First-principles data

V3Mo5 (P4/mmm) / MS2 / calculated band gap 0.00 eV
Lu2IrCo (P4/mmm) / r2SCAN / calculated band gap 0.00 eV
V2CoNiSi2 (P-4m2), +0.5% biaxial strain in the (001) plane / PBEsol / calculated band gap 0.00 eV
NaNbO3 (sodium niobium oxide) (Pm-3m), at 2 GPa / SCAN0 / calculated band gap 4.10 eV [lab value: NaNbO3 (cubic perovskite, Pm-3m) at ambient pressure: band gap 3.29 eV]
ordered Mg0.6Hg0.4S0.2Te0.8 (R3m) / r2SCAN / calculated band gap 0.78 eV
PbHg2SeTe2 (P3m1), cell parameters taken from PbCd2SeTe2 / MS2 / calculated band gap 0.15 eV
ZrAs2O6F2 (P-3m1) / evGW0@r2SCAN / calculated band gap 7.32 eV
NiRhF6 (P-31c) / HSE06 / calculated band gap 1.97 eV
Ga2Al3BAs6 (Cm), biaxially strained by +2.4% in the (010) plane, cell otherwise fixed / M08-SO / calculated band gap 3.28 eV
CaMn2P2 (I4/mmm), spins ferromagnetic / r2SCAN / calculated band gap 0.00 eV
TiNb3S4Se4 (P3m1), at 3 GPa / rVV10 / calculated band gap 0.00 eV
In5GaP5Sb (Pmm2) / HSE06 / calculated band gap 0.78 eV